Computed values

Q: What does r²SCAN give for an O atom (bonded to 1 In and 2 Ga; 3.44 Å from the defect) at an O vacancy (charge 0; the missing O was bonded to 2 Ga and 1 Zn; nearest metals Zn at 1.5 Å, Ga at 1.5 Å, Ga at 2.6 Å, In at 3.3 Å and In at 3.8 Å) in underdense amorphous InGaZnO4 of density 5.24 g/cm³ (remark: not checked against measurements; a learned potential made the glass; includes a lasting rearrangement of the glass; with the core hole its sign may differ)?
A: The ΔE_B(O 1s, initial state) with respect to the pristine-film O average is 0.13 eV and the O 1s binding energy shift without final-state effects, relative to the same atom in the absence of the defect is 0.05 eV.